{"formula": "Cu₂ZrSn", "sg": "P6₃/mmc", "xc": "r2SCAN", "bulk modulus B0 [GPa]": 128}